{"formula": "ruthenium (Ru)", "sg": "P6_3/mmc", "case": "Al solute atom at an Ru lattice site, coherent TB on (10-12),", "xc": "RPBE on r2SCAN geometries", "remark": "not checked against measurements; the reference site may not be converged", "segregation energy (on the tighter site in the fault plane, negative if bound) [eV]": -0.474}
{"formula": "silicon carbide (SiC)", "sg": "F-43m", "case": "Sn solute atom at an Si lattice site, coherent TB on (111),, rotational twin, charge state 0", "xc": "HSE06 on r2SCAN geometries", "remark": "not checked against measurements", "segregation energy (on the site nearest the fault plane, negative if bound) [eV]": -0.041}
{"formula": "GaN", "sg": "F-43m", "case": "interstitial H at the intrinsic stacking fault on (111), charge +1", "xc": "r2SCAN", "remark": "not checked against measurements", "segregation energy (on the lowest site in the fault, negative if bound, from the side of the polar fault on which the guest's energy is lower) [eV]": -0.020, "segregation energy (on the lowest site near the fault, negative if bound, from the side of the polar fault on which the guest's energy is lower) [eV]": -0.093}